DFT results

Pt2Mo-type VNi2 [Immm], -2.4% biaxial strain in the (001) plane, other dimensions held / GGA-PBEsol / electronic density of states near the Fermi level (within about 0.2 eV): 0.772 states/eV per atom / average Fermi velocity: 3.758 10⁵ m/s / E(ε) − E(0): 23.65 meV atom⁻¹ / average in-plane stress (σ_xx + σ_yy)/2 (tensile > 0): -15.40 GPa
HfTiZnIn [P4mm, #99], +2.4% biaxial strain in the (001) plane / GGA-PBEsol / electronic density of states near the Fermi level (within about 0.2 eV): 0.971 states/eV per atom / average Fermi velocity: 2.449 10⁵ m/s / E(ε) − E(0): 6.611 meV atom⁻¹ / average in-plane stress (σ_xx + σ_yy)/2 (tensile > 0): 1.716 GPa
MoIr [Cmmm] / WC / electronic density of states near the Fermi level (within about 0.2 eV): 0.874 states/eV per atom / average Fermi velocity: 3.699 10⁵ m/s
ScZr4TaSi4 [P4/m, #83] / GGA-PBEsol / electronic density of states near the Fermi level (within about 0.2 eV): 0.802 states/eV per atom / arithmetic mean of the Voigt and Reuss shear moduli: 95.29 GPa / VRH Young's modulus: 234.6 GPa / second-order elastic constant C11: 278.2 GPa / second-order elastic constant C12: 81.15 GPa / second-order elastic constant C13: 95.87 GPa
Au5Al [P4/mmm, #123], on the lattice of Pt5Al / DFT-LDA / electronic density of states near the Fermi level (within about 0.2 eV): 0.254 states/eV per atom
TiSeTe [P63mc, #186] / r2SCAN+rVV10 / electronic density of states near the Fermi level (within about 0.2 eV): 0.389 states/eV per atom
Ti4InO2S [P-6m2, #187], on the lattice of Ti4InN2S / r2SCAN+rVV10 / electronic density of states near the Fermi level (within about 0.2 eV): 0.667 states/eV per atom
PtCuS2 [Pmna, #53] / WC / electronic density of states near the Fermi level (within about 0.2 eV): 0.312 states/eV per atom
Ca2Co3Ag [R-3m, #166] / HSE / electronic density of states near the Fermi level (within about 0.2 eV): 0.275 states/eV per atom / near-E_F spin polarization: 3.44 % / maximum spin magnetic moment on a single atom: 1.935 μB
Ti5MoCo4 [P4/mmm, #123] / GGA-PBEsol / electronic density of states near the Fermi level (within about 0.2 eV): 1.008 states/eV per atom / arithmetic mean of the Voigt and Reuss shear moduli: 49.33 GPa / VRH Young's modulus: 136.3 GPa / second-order elastic constant C11: 246.9 GPa / second-order elastic constant C12: 200.8 GPa / second-order elastic constant C13: 127.3 GPa
HgSbP [P3m1, #156] / LDA (VWN) / electronic density of states near the Fermi level (within about 0.2 eV): 0.294 states/eV per atom / average Fermi velocity: 9.467 10⁵ m/s
AuSbSe2 [R-3m, #166], on the lattice of AuIrSe2 / DFT-LDA / electronic density of states near the Fermi level (within about 0.2 eV): 0.113 states/eV per atom
Nb3W4Mo [P4/mmm] / r²SCAN / electronic density of states near the Fermi level (within about 0.2 eV): 0.470 states/eV per atom
Nb3Cu2 [I4/mmm] / r2SCAN+SOC / electronic density of states near the Fermi level (within about 0.2 eV): 0.596 states/eV per atom
Hf2RuCu [Fm-3m, #225], -1.6% uniaxial strain along [110] / r2SCAN+SOC / electronic density of states near the Fermi level (within about 0.2 eV): 0.646 states/eV per atom / average Fermi velocity: 3.669 10⁵ m/s / E(ε) − E(0): 1.981 meV atom⁻¹ / stress along the uniaxial loading direction (positive for tension): -2.408 GPa
TaWPt6 [P-6m2, #187] / mBEEF / electronic density of states near the Fermi level (within about 0.2 eV): 0.387 states/eV per atom